formula & space group & functional & remark & result \\
\hline
Pb3Te2I2 & No. 166 & r2SCAN+rVV10 & - & lowest Γ-point optical vibrational wavenumber 30 cm-1; highest phonon frequency at Γ with the non-analytical term correction 125 cm-1; mean polar phonon frequency 47 cm-1 \\
cubic double perovskite Ba2CaMoO6 & - & r2SCAN with independent particles and HSE06's gap, where absorption reaches 1 per μm & 0.41 eV above the gap & absorption onset (α = 1 μm⁻¹) 3.87 eV \\